Computed values

[DFT (r2SCAN)] Ti4CoNiAs2 (Pm): zz component of the Co electric-field-gradient tensor in its principal axis system = -3.29 ×10²¹ V/m², EFG asymmetry parameter η at the Co site = 0.11, modulus of the cobalt nuclear quadrupole coupling e²Qq/h = 33.5 MHz, highest-frequency Co NQR line = 7.16 MHz, zz component of the Ni electric-field-gradient tensor in its principal axis system = -2.55 ×10²¹ V/m², EFG asymmetry parameter η at the Ni site = 0.57
[r2SCAN+U] PbScPuO6 (P-31c): zz component of the O electric-field-gradient tensor in its principal axis system = 4.84 ×10²¹ V/m², EFG asymmetry parameter η at the O site = 0.41, modulus of the oxygen nuclear quadrupole coupling e²Qq/h = 3.00 MHz, highest-frequency O NQR line = 0.872 MHz
[DFT (r2SCAN)] NiRh2Se2 (Ibam, no. 72): zz component of the Se electric-field-gradient tensor in its principal axis system = -4.44 ×10²¹ V/m², EFG asymmetry parameter η at the Se site = 0.53
[r2SCAN+U] Cs2TlNiOF5 (I4mm): zz component of the Ni electric-field-gradient tensor in its principal axis system = 5.36 ×10²¹ V/m², EFG asymmetry parameter η at the Ni site = 0.00, modulus of the nickel nuclear quadrupole coupling e²Qq/h = 21.0 MHz, highest-frequency Ni NQR line = 10.5 MHz, zz component of the O electric-field-gradient tensor in its principal axis system = 21.1 ×10²¹ V/m², EFG asymmetry parameter η at the O site = 0.00
[r2SCAN+rVV10] Cd2Zn2TeSe3 (C2, no. 5): zz component of the Cd electric-field-gradient tensor in its principal axis system = 2.07 ×10²¹ V/m², EFG asymmetry parameter η at the Cd site = 0.25, zz component of the Zn electric-field-gradient tensor in its principal axis system = 0.70 ×10²¹ V/m², EFG asymmetry parameter η at the Zn site = 0.77, modulus of the zinc nuclear quadrupole coupling e²Qq/h = 2.07 MHz, highest-frequency Zn NQR line = 0.568 MHz
[r2SCAN+rVV10] La4Sb2AsSe (P2/m): zz component of the As electric-field-gradient tensor in its principal axis system = -1.08 ×10²¹ V/m², EFG asymmetry parameter η at the As site = 0.92, modulus of the arsenic nuclear quadrupole coupling e²Qq/h = 8.11 MHz, highest-frequency As NQR line = 4.59 MHz, zz component of the Se electric-field-gradient tensor in its principal axis system = -1.66 ×10²¹ V/m², EFG asymmetry parameter η at the Se site = 0.83
[DFT (r2SCAN)] Ta2Ni3B2 (Cmmm, no. 65): zz component of the Ta electric-field-gradient tensor in its principal axis system = -6.48 ×10²¹ V/m², EFG asymmetry parameter η at the Ta site = 0.02, modulus of the tantalum nuclear quadrupole coupling e²Qq/h = 497 MHz, highest-frequency Ta NQR line = 106 MHz, zz component of the B electric-field-gradient tensor in its principal axis system = 0.12 ×10²¹ V/m², EFG asymmetry parameter η at the B site = 0.62
[DFT (r2SCAN)] Ba6Sr2Pt (Fm-3m, no. 225): zz component of the Ba electric-field-gradient tensor in its principal axis system = -2.80 ×10²¹ V/m², EFG asymmetry parameter η at the Ba site = 0.00, modulus of the barium nuclear quadrupole coupling e²Qq/h = 16.0 MHz, highest-frequency Ba NQR line = 8.00 MHz, zz component of the Sr electric-field-gradient tensor in its principal axis system = 0.00 ×10²¹ V/m², zz component of the Pt electric-field-gradient tensor in its principal axis system = 0.00 ×10²¹ V/m²
[DFT (r2SCAN)] Cs3ReO5 (Cmcm): zz component of the Re electric-field-gradient tensor in its principal axis system = -42.1 ×10²¹ V/m², EFG asymmetry parameter η at the Re site = 0.24, modulus of the rhenium nuclear quadrupole coupling e²Qq/h = 1973 MHz, highest-frequency Re NQR line = 585 MHz
[DFT (r2SCAN)] BYF (I-42m, no. 121): zz component of the Ba electric-field-gradient tensor in its principal axis system = 4.41 ×10²¹ V/m², EFG asymmetry parameter η at the Ba site = 0.00, modulus of the barium nuclear quadrupole coupling e²Qq/h = 25.2 MHz, highest-frequency Ba NQR line = 12.6 MHz, zz component of the Y electric-field-gradient tensor in its principal axis system = 5.08 ×10²¹ V/m², EFG asymmetry parameter η at the Y site = 0.94
[r2SCAN+rVV10] CuBr3 (P-1, no. 2): zz component of the Cu electric-field-gradient tensor in its principal axis system = -10.2 ×10²¹ V/m², EFG asymmetry parameter η at the Cu site = 0.14, modulus of the copper nuclear quadrupole coupling e²Qq/h = 54.0 MHz, highest-frequency Cu NQR line = 27.1 MHz
[DFT (r2SCAN)] Ti4Co2Zn5 (P2/m, no. 10): zz component of the Co electric-field-gradient tensor in its principal axis system = 5.90 ×10²¹ V/m², EFG asymmetry parameter η at the Co site = 0.38, modulus of the cobalt nuclear quadrupole coupling e²Qq/h = 59.9 MHz, highest-frequency Co NQR line = 12.6 MHz
[r2SCAN+rVV10] Sr2Sn2AsP (P4mm, no. 99): zz component of the As electric-field-gradient tensor in its principal axis system = 18.6 ×10²¹ V/m², EFG asymmetry parameter η at the As site = 0.00, modulus of the arsenic nuclear quadrupole coupling e²Qq/h = 140 MHz, highest-frequency As NQR line = 70.0 MHz, zz component of the P electric-field-gradient tensor in its principal axis system = 7.13 ×10²¹ V/m², EFG asymmetry parameter η at the P site = 0.00
[DFT (r2SCAN)] Ca6Tc2N6H (R-3, no. 148): zz component of the H electric-field-gradient tensor in its principal axis system = -0.02 ×10²¹ V/m²
[DFT (r2SCAN)] LiAg2VS4 (I-42m, no. 121): zz component of the Li electric-field-gradient tensor in its principal axis system = 0.097 ×10²¹ V/m², EFG asymmetry parameter η at the Li site = 0.00, modulus of the lithium nuclear quadrupole coupling e²Qq/h = 0.094 MHz, highest-frequency Li NQR line = 0.047 MHz, zz component of the Ag electric-field-gradient tensor in its principal axis system = -2.66 ×10²¹ V/m², EFG asymmetry parameter η at the Ag site = 0.00
[DFT (r2SCAN)] La2AlGe2 (C2/m, no. 12): zz component of the Al electric-field-gradient tensor in its principal axis system = -1.36 ×10²¹ V/m², EFG asymmetry parameter η at the Al site = 0.59, modulus of the aluminum nuclear quadrupole coupling e²Qq/h = 4.83 MHz, highest-frequency Al NQR line = 1.37 MHz